Simulation summary

crystal	system	method	energy difference ΔE for Si-site substitution in bulk-like Si, measured from the main interface site [eV]	E(Si site, 6th atomic layer of Si) − E(main interface site) [eV]	energy change on moving the impurity from the main interface site to a substitutional site in the third atomic layer of Si [eV]	relative energy (Si site in the 2nd Si atomic layer vs. main interface site) [eV]	relative energy (Ge site in the 2nd Ge atomic layer vs. main interface site) [eV]	energy difference ΔE for Ge-site substitution in bulk-like Ge, measured from the main interface site [eV]
S in place of Ge or Si at the interface of Ge on Si(001)	1.69×10¹⁴ per cm²	r²SCAN	-0.01	-0.01	0.00	0.09	0.08	0.09